DFT results

the gas-phase ligand exchange RhCl(CO)2 + GeH4 → RhH(CO)2 + GeH3Cl by transition-state theory with Eckart tunneling on ωB97M-V//ωB97X-D3(BJ) (remark: not checked against measurements; overstated, as the saddle lies below the reactants) -> log10 of the rate constant in cm³ molecule⁻¹ s⁻¹ (100 °C, high-pressure limit) -10.5, log10 of the rate constant in cm³ molecule⁻¹ s⁻¹ (200 °C, high-pressure limit) -10.6, log10 of the rate constant in cm³ molecule⁻¹ s⁻¹ (300 °C, high-pressure limit) -10.9, log10 of the rate constant in cm³ molecule⁻¹ s⁻¹ (400 °C, high-pressure limit) -11.2
TS2 (aqueous Si–N cleavage by OH⁻, Si(OH)3-N(CH3)SiH3 cluster model of SiCN), 3 further explicit waters, etchant at 1 mol/L, associative path; at this point: H transfer by B3LYP-D4/C-PCM -> Si-N distance (bond to the leaving group) 1.944 Å, magnitude of the imaginary frequency 1066 cm-1
In-Ga-O in the amorphous phase (In:Ga at. ratio 1:2), O atom (neighbours Ga at 1.85 Å (which has 4 O), Ga at 1.86 Å (4 O), Ga at 1.96 Å (5 O); 3.0 Å from the defect) at an O vacancy (charge +2; the missing O was bonded to 3 Ga; nearest metals Ga at 2.2 Å, Ga at 2.6 Å, Ga at 2.6 Å, Ga at 3.1 Å and Ga at 3.2 Å) by r2SCAN with half a core hole (remark: such values missed their lab check; a learned potential made the glass; includes a lasting rearrangement of the glass) -> shift of the onset of the O K-edge absorption (relative to the same atom without the defect) -0.22 eV, shift of the centroid of the O K-edge absorption (relative to the same atom without the defect) 0.00 eV
In-Zn-O in the amorphous phase (In:Zn at. ratio 1:5), Zn atom (bonded to 4 O; 2.39 Å from the defect) at an O vacancy (charge +2; the missing O was bonded to 4 Zn; nearest metals Zn at 1.7 Å, Zn at 2.4 Å, Zn at 2.7 Å, Zn at 2.9 Å and In at 3.1 Å) by r2SCAN (remark: not checked against measurements; a learned potential made the glass; includes a lasting rearrangement of the glass; without the cell's charged background, about 0.2 eV higher per unit of positive charge; with the core hole its sign may differ) -> initial-state Zn 1s binding-energy shift (relative to its element's mean in the defect-free film) 0.12 eV, initial-state Zn 1s binding-energy shift (relative to the same atom without the defect) 0.05 eV
amorphous form of Ga2O3, O atom (bonded to 3 Ga; 2.74 Å from the defect) at an O vacancy holding one H (charge +1; as H on metal; the missing O was bonded to 3 Ga; nearest metals Ga at 1.7 Å, Ga at 1.9 Å, Ga at 2.8 Å, Ga at 2.9 Å and Ga at 3.2 Å) by HSE06 on r2SCAN geometries (remark: such values missed their lab check; a learned potential made the glass) -> quadrupole coupling C_Q of ¹⁷O 7.30 MHz
unsupported (101) nanosheet comprising 6 cationic layers of t-Hf0.5Zr0.5O2 (P42/nmc), indexed on a 3.6 × 3.6 × 5.2 Å cell, Hf and Zr in alternate planes, with 2 H2O taken up on each face, doped with 1 Ge for Hf per 45 Å² cell, dopants in the second cation layer at the face with the higher vacuum level before doping by LDA on r2SCAN+rVV10 geometries (remark: not checked against measurements) -> solution energy (taking up rutile GeO2 and giving off monoclinic HfO2) -0.032 eV per Ge
bare Ta(110), surface Ta atom (bonded to 10 Ta, and to 2 Cl of the adsorbate; 0.1 Å above the adsorbate-free surface's top heavy atom; one of 2 alike) beside reacted TaCl5 (split into Cl3Ta (on Ta) and 2 × Cl (on Ta)), coverage 0.81 per nm² by r2SCAN on r2SCAN+rVV10 geometries (remark: other products may be lower) -> Bader charge of Ta (ground state) 0.12 e, Bader charge of Ta (with the core hole, counting its charge) -0.54 e, range of the initial-state Ta 4f7/2 shifts over the like atoms (highest less lowest) 0.14 eV
bare bixbyite In2O3(111), recoil ejection of O from the surface, recoil of the topmost O atom (3 O-In bonds to the surface) at 50° to the outward normal, random open azimuth, 1.78 nm² supercell at 0 K by r2SCAN -> mean length of its O-In bonds to the surface (before the kick) 2.14 Å, Bader charge of the kicked O (before the kick) -1.22 e, mean Bader charge of the In bonded to it (before the kick) 1.90 e
zinc blende BAs, Ni at an interstitial site, ground-state configuration along the migration path by PBEsol (remark: not checked against measurements) -> relaxation volume (charge 0) 7.9 Å³
the reaction TiCpCl3* → TiCl3* + (Cp)* on Si/Ti-terminated Ti5Si3(0001) by RPBE//rev-vdW-DF2 (remark: the program warned about an electronic state; it probably has a faster way to split; the saddle is mainly another motion than the bond's breaking) -> activation barrier from the adsorbed reactant 1.49 eV, energy of the transition state relative to the gas-phase reactant 0.45 eV
α-quartz SiO2 (P3_221, no. 154), defect pair of Ge replacing Si and S replacing O, charge -1, spin 1/2, about C1 symmetry, nucleus: Ge with 3 O at 1.81 to 1.84 Å and 1 S at 2.39 Å, part of the defect and with the most spin by r2SCAN on HSE06 geometries (remark: a lower, rearranged state exists) -> net spin on the atom (in its Voronoi cell) 0.394 electrons
an extra Ag atom in amorphous HfO2, charge 0, mean over cells' lowest sites by r2SCAN (remark: a learned potential made the glass; an electronic state is unsure) -> Bader charge of Ag 0.17 e, net spin moment 1 μB
theta-Al2O3, Mg replacing Al, charge 0, spin 1/2, on the Al site with 6 O at a mean 1.93 Å, about C1 symmetry, nucleus: Mg with 6 O at 1.96 to 2.12 Å, part of the defect, 2.12 Å from the atom with the most spin by DD-PBE0 on HSE06 geometries (remark: HSE06, which gave the structure, may spread the hole too far) -> quadrupole coupling eQVzz/h of ²⁵Mg 8.15 MHz, net spin on the atom (in its Voronoi cell) -0.004 electrons
hydroxylated monoclinic HfO2 (-111) facet with 2.3 terminal OH and 2.3 μ-OH groups per nm², surface O atom (bonded to 3 Hf, and to Zr of the adsorbate; 1.5 Å below the adsorbate-free surface's top heavy atom) beside the adsorbed product of the step O-H* + O-Zr(C5H5)(NMe2)2* → (O)2Zr(C5H5)(NMe2)* + HNMe2 (earlier: ZrCp(NMe2)3 binds at O-H and loses NMe2 as HNMe2), adsorption density 0.76 nm⁻² by r2SCAN on r2SCAN+rVV10 geometries (remark: the product may have lower forms) -> Bader charge of O (ground state) -1.37 e, Bader charge of O (with the core hole, counting its charge) -0.83 e
zinc-blende InP (F-43m), Cr on In's site, neutral, 3 unpaired electrons by PBEsol (remark: its small supercell probably lowers the symmetry; rough, as its electronic state depends on the k-points; sensitive to a small gap between the defect's levels) -> on-site force constant of Cr (softest direction) 10.5 eV/Å², on-site force constant of Cr (intermediate direction) 10.5 eV/Å², on-site force constant of Cr (stiffest direction) 10.9 eV/Å²
a free-standing (001) film of 6 cation layers cut from monoclinic (P21/c) ZrO2, 2×1 cell, bare, doped with 2 Y for Zr and 1 O vacancy per 54 Å² cell, dopants in the middle layers by r2SCAN+rVV10 (remark: not checked against measurements; the doped film is only metastable) -> solution energy (taking up bixbyite Y2O3 and giving off monoclinic ZrO2) 0.470 eV per Y, magnitude of the change on doping in the vacuum-level step 0.06 eV
threefold-coordinated Si atom with one dangling bond and three Si neighbours, near the interface between HfSiO4 and Si(001), 0.6 Å into the Si from interface 1, the upper (001) face of Si against HfSiO4, total charge 0, reaction: Si-H + H2O → Si-OH + H2 by r2SCAN+rVV10 + transition-state theory with a kT/h prefactor (remark: one path at one site in one model; not checked against measurements) -> log10 of the zero-point-corrected forward rate per second (at 125 °C) -11.0, log10 of the zero-point-corrected forward rate per second (at 400 °C) -1.0, log10 of the zero-point-corrected reverse rate per second (at 125 °C) -4.8, log10 of the zero-point-corrected reverse rate per second (at 400 °C) 2.7
a bilayer of GaSe-type Ga2SeTe (Se-Ga-Ga-Te from the bottom) in AbbA CaaC stacking, sites lettered from the bottom, anions in capitals by HSE06 on r2SCAN+rVV10 geometries (remark: not checked against measurements) -> computed band gap 1.70 eV
CO(ads) on NiAl(100) with Al termination by optB88-vdW//rev-vdW-DF2 (remark: the same calculation in rev-vdW-DF2 missed its lab check) -> adsorption energy (negative if bound) -1.85 eV, formation energy (against CH4(g), H2O(g) and H2(g)) 0.78 eV
aqueous [Cu(H2PO4)2(H2O)]⁻, trigonal planar, singlet, ligand bound by 2 phosphoryl O, protonated at phosphoryl O ×4; ligand, in any protonation state: phosphate by ωB97M-V/SMD//B3LYP-D4 with no outer waters -> intrinsic atomic orbital charge on Cu 0.74 e, mean intrinsic atomic orbital charge per H2PO4 ligand -0.90 e, intrinsic atomic orbital charge on the water ligand 0.06 e, intrinsic atomic orbital charge on the most positive H 0.435 e
Ti2N (P4_2/mnm, no. 136), vacancy-assisted Cr migration, substituting for Ti, as a complex with a vacant Ti site by PBEsol on r2SCAN geometries (remark: the same calculation in r2SCAN missed its lab check) -> activation energy of diffusion at a fixed vacancy concentration 2.55 eV
clean Mo(100) surface after addition of 2.5 S/nm², recoil ejection of Mo from the surface, kick along the outward normal to Mo, 9 Mo-Mo and 1 Mo-S bonds to the surface, 0.98 Å below the highest atom, 0.79 nm² cell at 0 K by r2SCAN (remark: this method missed its lab check on differences between elements' cohesive energies) -> frozen-atom removal energy (to take neutral Mo far away with every atom frozen) 6.57 eV
Dy-doped layered hexagonal AlN (25% of cation sites, layers held flat), zero pressure, one Al36Dy12N48 SQS by r2SCAN+rVV10 (remark: not checked against measurements) -> energy relative to the wurtzite phase 250.6 meV per formula unit
Ga-Zn-O in the amorphous phase (Ga:Zn at. ratio 1:1), O atom (bonded to 2 Ga and 1 Zn; 4.00 Å from the defect) at an O vacancy holding two H (charge +2; as one H on metal and a hydroxyl; the missing O was bonded to 2 Ga and 1 Zn; nearest metals Ga at 1.8 Å, Zn at 2.2 Å, Ga at 2.9 Å, Zn at 3.1 Å and Ga at 3.2 Å) by LAK on r2SCAN geometries (remark: such values missed their lab check; a learned potential made the glass) -> quadrupole coupling C_Q of ¹⁷O 4.36 MHz